InGeSbTe$_4$ (I$\bar{4}$m2) by DFT (LDA) => density 6.593 g/cm³, mean distance to the nearest neighbour 2.932 Å, lattice constant a 5.946 Å, lattice constant c 11.68 Å, mean distance from the In site to its 6 nearest neighbours 2.968 Å; vs observed: InGeSbTe4 (trigonal): density = 6.4722 g/cm³ (X-ray density from lattice parameters)
ordered Sn$_{0.5}$Ge$_{0.25}$Si$_{0.25}$ (Pmm2) by DFT-PBE (remark: without LO-TO splitting) => top optical phonon 330 cm-1
ordered Si$_{0.5}$Sn$_{0.5}$ (C2/c), under biaxial strain of +1% in the (001) plane by DFT-PBE => longest distance from Si to its first shell of neighbours 2.642 Å, strain normal to the (001) plane -0.864 %
lithium cobalt rhodium oxide Li$_2$CoRhO$_4$ (C2/m), under biaxial strain of -1% in the (100) plane by DFT-PBE => energy relative to the unstrained cell 2.115 meV/atom, mean in-plane stress, positive in tension -3.623 GPa
ordered Ga$_{0.5}$Al$_{0.5}$P (P$\bar{4}$m2), -0.8% [100] uniaxial strain by r2SCAN+D3(BJ) => energy relative to the unstrained cell 0.604 meV/atom, uniaxial stress, positive in tension -1.150 GPa
lanthanum yttrium aluminum oxide La$_2$YAl$_3$O$_9$ (Cmmm), under biaxial strain of +1% in the (001) plane by RPBE => calculated band gap 3.14 eV
magnesium titanate (C2/m) by revTPSS => mean electron mass 2.99 m_e
ordered Sc$_{0.75}$In$_{0.25}$N (I4/mmm), under biaxial strain of +2% in the (001) plane by DFT-PBEsol => calculated smallest direct gap 0.609 eV
NbReS4, sheet by DFT-PBEsol => hole mass (harmonic mean over directions) 1.990 m_e
Ga2AlP2As (P3m1), at 4 GPa by GFN1-xTB (tight binding) => volume 21.2 Å³/atom
PbHfO3 (Pm-3m), on the lattice of PbTiO3 by DFT-PBEsol => mean electron mass 0.24 m_e
potassium lithium manganese sulfide KLiMnS$_2$ (I$\bar{4}$m2) by DFT-PBEsol (remark: not the ground state) => elastic constant C44 7.07 GPa, largest spin moment on one atom 4.165 μB, Poisson's ratio (Hill average) 0.291, longitudinal speed of sound in a polycrystal 4.337 km/s, transverse speed of sound in a polycrystal 2.354 km/s, elastic Debye temperature 284.4 K